DFT results

We ran r²SCAN on the (100) surface of TaCo5 (Cmmm) (5.3 Å film) and found that its density of states within about 0.2 eV of the Fermi level is 0.765 states/eV per atom, its spin polarisation near the Fermi level is -29.90 % and its largest spin moment on one atom is 1.981 μB. When a thin (101)-oriented layer of TaRu₅Si₄ (tantalum ruthenium silicide) (about 9 Å thick, orientation given in the ordered crystal's axes, with molybdenum in place of the outermost ruthenium) is calculated with HSE06, the density of states within about 0.2 eV of the Fermi level is 0.329 states/eV per atom. When a (112̄0) slab of CN₄Y₅ (R3̄m) (3.4 Å thick) is calculated with PBEsol, the density of states within about 0.2 eV of the Fermi level is 0.243 states/eV per atom. When a (100) slab of Ca-Au-In compound CaAuIn (Pnma) (14.6 Å thick) is calculated with PBEsol, the density of states within about 0.2 eV of the Fermi level is 0.495 states/eV per atom. We ran PBEsol on a (100) slab of Mn-Ga compound Mn₂Ga₅ (P4/mbm) (4.3 Å thick) and found that its density of states within about 0.2 eV of the Fermi level is 0.625 states/eV per atom and its largest spin moment on one atom is 2.104 μB. When a 2D slab of FeTa₂S₆ (iron tantalum sulfide) (C2/m) (1-layer) is calculated with rVV10, the density of states within about 0.2 eV of the Fermi level is 0.318 states/eV per atom, the spin polarisation near the Fermi level is -49.67 % and the largest spin moment on one atom is 2.134 μB. When the Ni-Cu-Al compound NiCuAl₃ (R3m) is calculated with HISS, the density of states within about 0.2 eV of the Fermi level is 0.274 states/eV per atom. When the (100) surface of TaCo4Al3 (I4/mmm) (10.2 Å film) is calculated with HSE06, the density of states within about 0.2 eV of the Fermi level is 0.241 states/eV per atom, the spin polarisation near the Fermi level is -1.53 % and the largest spin moment on one atom is 1.547 μB. We ran r²SCAN on a (001) film of VMo11 (about 13 Å thick ({110} on the underlying cubic axes), with W for the outermost Mo) (remark: doubtful) and found that its density of states within about 0.2 eV of the Fermi level is 0.664 states/eV per atom. When a thin (111)-oriented layer of Pd₂Ni₆N (palladium nickel nitride) (about 8 Å thick, orientation given in the ordered crystal's axes, with copper in place of the outermost nickel) is calculated with PBEsol, the density of states within about 0.2 eV of the Fermi level is 1.033 states/eV per atom, the spin polarisation near the Fermi level is -22.75 % and the largest spin moment on one atom is 0.239 μB. When YNbSi (P4/nmm) is calculated with PBEsol, the density of states within about 0.2 eV of the Fermi level is 1.029 states/eV per atom, the elastic constant C11 is 123.2 GPa, the elastic constant C12 is 139.3 GPa, the elastic constant C13 is 68.73 GPa, the elastic constant C33 is 191.4 GPa and the elastic constant C44 is 65.46 GPa. When a (110) slab of Ni-Au compound NiAu₃ (P4/mmm) (4.1 Å thick) is calculated with HSE03, the density of states within about 0.2 eV of the Fermi level is 0.339 states/eV per atom, the spin polarisation near the Fermi level is -3.96 % and the largest spin moment on one atom is 0.990 μB.